Calculated properties

At the PBEsol on rescaled r2SCAN geometries level, cleavage through a sheet of La on Mo sites in the (100) plane of Mo (space group Im-3m) (2.52 La per nm² or 1 per 4 primitive cells of the plane, neutral cell, cut between atomic planes 1.58 Å apart) (remark: the same calculation in r2SCAN missed its lab check; may be of another magnetic state) shows an E_seg per La atom (bulk → relaxed cleavage surface, negative values weaken cohesion) of -4.95 eV and a relaxed (W_sep − W_sep,pure)/W_sep,pure of -28.6 %.